Compound  Symmetry  Theory  Result
Y3PtGa3  C2/m  r²SCAN  EFG tensor eigenvalue Vzz for Pt 21.2 ×10²¹ V/m²; asymmetry parameter of the electric field gradient at Pt 0.19
Sc2AuZn2  I4mm  r²SCAN  EFG tensor eigenvalue Vzz for Au -16.8 ×10²¹ V/m²; asymmetry parameter of the electric field gradient at Au 0.00; magnitude of the Au quadrupole coupling constant 222 MHz; highest pure quadrupole resonance frequency of gold 111 MHz
GaIrO4  P2_1/c  r²SCAN  EFG tensor eigenvalue Vzz for Ir 28.3 ×10²¹ V/m²; asymmetry parameter of the electric field gradient at Ir 0.69
Hg3MnO2F6  P-3m1  r²SCAN+U+rVV10  EFG tensor eigenvalue Vzz for Hg -50.2 ×10²¹ V/m²; asymmetry parameter of the electric field gradient at Hg 0.22; magnitude of the Hg quadrupole coupling constant 470 MHz; highest pure quadrupole resonance frequency of mercury 237 MHz; EFG tensor eigenvalue Vzz for Mn 0.35 ×10²¹ V/m²
Ba6RhPdAu  P-31c  r²SCAN  EFG tensor eigenvalue Vzz for Au -2.01 ×10²¹ V/m²; asymmetry parameter of the electric field gradient at Au 0.00
ScRh2IrB  P4/mmm  r²SCAN  EFG tensor eigenvalue Vzz for Ir -20.7 ×10²¹ V/m²; asymmetry parameter of the electric field gradient at Ir 0.00; magnitude of the Ir quadrupole coupling constant 408 MHz; highest pure quadrupole resonance frequency of iridium 204 MHz; EFG tensor eigenvalue Vzz for B -0.30 ×10²¹ V/m²
La3IrSn  Pnma  r²SCAN  EFG tensor eigenvalue Vzz for Ir 30.5 ×10²¹ V/m²; asymmetry parameter of the electric field gradient at Ir 0.21; magnitude of the Ir quadrupole coupling constant 602 MHz; highest pure quadrupole resonance frequency of iridium 303 MHz
HfPdPt6  P4/mmm  r²SCAN  EFG tensor eigenvalue Vzz for Hf -5.33 ×10²¹ V/m²; magnitude of the Hf quadrupole coupling constant 435 MHz; highest pure quadrupole resonance frequency of hafnium 93.1 MHz
PtZn5  P-62m  r²SCAN  EFG tensor eigenvalue Vzz for Pt 2.26 ×10²¹ V/m²; asymmetry parameter of the electric field gradient at Pt 0.00
NiAu6Zn12  R-3m  r²SCAN  EFG tensor eigenvalue Vzz for Au -17.8 ×10²¹ V/m²; asymmetry parameter of the electric field gradient at Au 0.80
Mg3HfPt2  Pmc2_1  r²SCAN  EFG tensor eigenvalue Vzz for Hf 10.2 ×10²¹ V/m²; asymmetry parameter of the electric field gradient at Hf 0.67; magnitude of the Hf quadrupole coupling constant 832 MHz; highest pure quadrupole resonance frequency of hafnium 170 MHz
La2Cu4AuGe3  P-4m2  r²SCAN  EFG tensor eigenvalue Vzz for Au 23.3 ×10²¹ V/m²; asymmetry parameter of the electric field gradient at Au 0.00